When an AbA BcB-stacked WS2 bilayer at 0° twist (site letters run upward, cations lowercase and anions uppercase, external field D/ε0 measured along the upward surface normal, nuclei fixed) is calculated with r²SCAN+rVV10 (remark: not checked against measurements), the electronic polarizability per area α⊥/ε_0 (from the slope of the potential step versus applied field) is 10.18 Å. When 4L-MoSe2 with an AbA–BcB–CaC–AbA stacking sequence (site letters run upward, cations lowercase and anions uppercase, external field D/ε0 measured along the upward surface normal, nuclei fixed) is calculated with r²SCAN+rVV10 (remark: not checked against measurements), the electronic polarizability per area α⊥/ε_0 (from the slope of the potential step versus applied field) is 22.35 Å. When Bernal-stacked bilayer BN in the parallel Ab Bc configuration (site letters run upward, cations lowercase and anions uppercase, external field D/ε0 measured along the upward surface normal, nuclei fixed) is calculated with rev-vdW-DF2 (remark: not checked against measurements), the electronic polarizability per area α⊥/ε_0 (from the slope of the potential step versus applied field) is 4.20 Å.